At the PBE level, tetragonal Au4Ga2Sn4BiSb (P-42m) (remark: doubtful: it includes the strain energy of another functional's geometry) shows a mixing enthalpy with respect to P-4m2 Au2GaSn2Sb and P-4m2 Au2GaSn2Bi of -0.406 meV per atom.